DFT results

| Crystal | Symmetry | Functional | Calculated energy band gap [eV] |
|---|---|---|---|
| Mg2SiS2O6F8 | C2/m, No. 12 | hybrid DFT (HSE06) | 8.36 |
| KNaSr4Ti4Ta2N12 | P4/nmm | hybrid DFT (HSE06) | 1.34 |
| Ga4As2O9 | Pbam | hybrid DFT (HSE06) | 4.86 |
| Cu3Au-type TaIr3 | - | DFT (r2SCAN) | 0.00 |